formula; space group; theory; result
Ba3Al2HfO8; P-3m1; r2SCAN; "nearest neighbours (Al–O) 1.70 Å; nearest neighbours (Hf–O) 2.09 Å; nearest neighbours (Ba–O) 2.41 Å"
Cr3SeI7; P3m1; r2SCAN+U+rVV10; "nearest neighbours (Cr–Se) 2.52 Å; nearest neighbours (Cr–I) 2.73 Å"
BaAsN; C2/m; r2SCAN+rVV10; "nearest neighbours (N–N) 1.16 Å; nearest neighbours (As–As) 2.58 Å; nearest neighbours (Ba–N) 2.82 Å"
La3Pd3Ga; C2/m; r2SCAN; "nearest neighbours (Pd–Ga) 2.50 Å; nearest neighbours (Pd–Pd) 2.93 Å; nearest neighbours (La–Pd) 3.03 Å"
TiTa2Nb; F-43m; r2SCAN; "nearest neighbours (Ta–Ta) 2.85 Å; nearest neighbours (Ti–Nb) 2.85 Å; nearest neighbours (Ti–Ta) 2.85 Å"
WRh3; P63/mmc; r2SCAN; nearest neighbours (W–Rh) 2.68 Å
Ca4Pd3; C2/c; r2SCAN; "nearest neighbours (Pd–Pd) 2.86 Å; nearest neighbours (Ca–Pd) 2.88 Å"
LiFe2Br8; P-1; r2SCAN+U+rVV10; "nearest neighbours (Fe–Br) 2.33 Å; nearest neighbours (Li–Br) 2.69 Å"
EuCrO4(OH); P21/c; r2SCAN; "nearest neighbours (O–H) 0.97 Å; nearest neighbours (Cr–O) 1.62 Å; nearest neighbours (Eu–O) 2.30 Å"
Mo8Fe; I4/mmm; r2SCAN; "nearest neighbours (Mo–Mo) 2.69 Å; nearest neighbours (Mo–Fe) 2.70 Å"
BaAg2Ga2; P4/nmm; r2SCAN; "nearest neighbours (Ag–Ga) 2.66 Å; nearest neighbours (Ba–Ga) 3.52 Å"
CaSc2S4; Cmcm; r2SCAN; "nearest neighbours (Sc–S) 2.51 Å; nearest neighbours (Ca–S) 2.75 Å"
La3Rh7Pt2; R-3m; r2SCAN; "nearest neighbours (Rh–Pt) 2.67 Å; nearest neighbours (Rh–Rh) 2.67 Å; nearest neighbours (La–Rh) 3.07 Å; nearest neighbours (La–Pt) 3.09 Å"
Ba2Pd17; R-3m; r2SCAN; "nearest neighbours (Pd–Pd) 2.65 Å; nearest neighbours (Ba–Pd) 3.26 Å"
LaAcCuSe4; P21/m; r2SCAN+rVV10; "nearest neighbours (Cu–Se) 2.38 Å; nearest neighbours (La–Se) 3.00 Å; nearest neighbours (Ac–Se) 3.09 Å"
MnO2 (manganese dioxide); P63mc; r2SCAN+U+rVV10; nearest neighbours (Mn–O) 1.90 Å
Rb2PmYSe4; P2/m; r2SCAN+rVV10; "nearest neighbours (Y–Se) 2.89 Å; nearest neighbours (Pm–Se) 2.94 Å; nearest neighbours (Rb–Se) 3.39 Å"
Fr4NpF10; I4/m; r2SCAN; "nearest neighbours (Np–F) 2.12 Å; nearest neighbours (Fr–F) 2.85 Å"
Cu3I4; P-43m; r2SCAN+rVV10; nearest neighbours (Cu–I) 2.57 Å
Nb2BeGe; P21/m; r2SCAN; "nearest neighbours (Be–Ge) 2.25 Å; nearest neighbours (Nb–Be) 2.54 Å"
Ti2VPt5; Ibam; r2SCAN; "nearest neighbours (V–Pt) 2.61 Å; nearest neighbours (Ti–Pt) 2.65 Å"
CsScGeS4; P21/m; r2SCAN+rVV10; "nearest neighbours (Ge–S) 2.17 Å; nearest neighbours (Sc–S) 2.55 Å; nearest neighbours (Cs–S) 3.28 Å"
Rb2TlNi3F12; R-3m; r2SCAN+U; "nearest neighbours (Ni–F) 1.91 Å; nearest neighbours (Tl–F) 2.18 Å; nearest neighbours (Rb–F) 3.05 Å"
C5H5BClNO2; P21/c; r2SCAN+rVV10; "nearest neighbours (H–O) 0.98 Å; nearest neighbours (C–H) 1.08 Å; nearest neighbours (C–N) 1.32 Å; nearest neighbours (B–O) 1.36 Å; nearest neighbours (C–C) 1.39 Å; nearest neighbours (C–Cl) 1.74 Å"